Calculations on a free-standing HfO2 slab (parent phase: monoclinic P21/c, orientation: (-111), cation layers: 6) (with 2 H2O taken up on each face, doped with 1 Ti for Hf per 44 Å² cell, dopants in the second cation layer) with one-shot HSE06 on r2SCAN+rVV10 orbitals and geometries (remark: the same calculation in r2SCAN+rVV10 missed its lab check) yield a segregation energy from the film's middle (negative if favorable) of 0.001 eV per Ti.